{"compound": "HfTa5C6 (hafnium tantalum carbide)", "space_group": "C2/m", "system": "Sn_Ta (site 3 of 3), 1 in every 15 substituted", "method": "PBEsol", "substitution energy [eV]": 5.52}
{"compound": "WV3Se8 (tungsten vanadium selenide)", "space_group": "Cm", "method": "r2SCAN+D3(BJ)", "lattice constant a [Å]": 12.80, "lattice constant b [Å]": 3.317, "lattice constant c [Å]": 11.55, "density [g/cm³]": 6.637, "mean distance to the nearest neighbour [Å]": 2.486, "β of the conventional cell [°]": 98.79}
{"compound": "Ti-Pt-Ni-Al compound Ti2PtNiAl2", "space_group": "P-6m2", "method": "r2SCAN", "density of states within about 0.2 eV of the Fermi level [states/eV per atom]": 0.733}
{"compound": "(1 0 0)-oriented germanium(IV) oxide surface", "space_group": "Pnma", "system": "4.8-Å-thick slab", "method": "r2SCAN", "ionization energy [eV]": 7.66}
{"compound": "SrCuGaN (strontium copper gallium nitride)", "space_group": "P4/nmm", "system": "V_Sr^{0}, 32 atoms per supercell, pure elements as reference", "method": "r2SCAN+SOC", "remark": "doubtful: it includes the strain energy of another functional's geometry", "formation energy [eV]": 4.38}
{"compound": "vacancy-ordered double perovskite rubidium hexabromotitanate(IV)", "method": "PET-OMat-S+D3(BJ) (machine-learned potential)", "shear modulus (Hill average) [GPa]": 7.35, "Young's modulus (Hill average) [GPa]": 18.80, "elastic constant C11 [GPa]": 20.24, "elastic constant C12 [GPa]": 11.11, "elastic constant C44 [GPa]": 10.13, "Poisson's ratio (Hill average)": 0.279}
{"compound": "Pt5NiAs (platinum nickel arsenide)", "space_group": "Pmmm", "system": "Sb_As, 1 in every 4 substituted", "method": "HISS", "remark": "doubtful: the run may have ended in a false, metastable or unconverged electronic or spin state", "density of states within about 0.4 eV of the Fermi level [states/eV per atom]": 0.324, "net spin moment of the cell [μB]": 0.020, "largest spin moment on one atom [μB]": 1.689}
{"compound": "B1 lead monosulfide", "method": "TM", "theoretical widest gap near the Fermi level [eV]": 0.380, "theoretical gap between filled and empty levels [eV]": 0.380, "lab value": "band gap 0.4 eV (bulk)"}
{"compound": "RbKCa2Sb2 (rubidium potassium calcium antimonide)", "space_group": "P4mm", "method": "HSE06", "lattice constant a [Å]": 5.366, "lattice constant c [Å]": 8.420, "density [g/cm³]": 3.070, "mean distance to the nearest neighbour [Å]": 3.327, "mean distance from Rb to its nearest neighbour [Å]": 3.657}
{"compound": "CaZrP2", "space_group": "R3m", "method": "PET-OMAD-S (machine-learned potential)", "volume [Å³ per atom]": 21.0}
{"compound": "PtGeS", "space_group": "Pca21", "system": "(110) surface, 8.3 Å film", "method": "r2SCAN", "work function [eV]": 5.35}
{"compound": "Pt2PdF9 (platinum palladium fluoride)", "space_group": "P321", "system": "V_F^{0} (next to 2 Pt), 36 atoms/cell", "method": "PBEsol", "remark": "doubtful: a missing or small moment may come from starting with too little spin, or none", "density of states within about 0.4 eV of the Fermi level [states/eV per atom]": 0.445}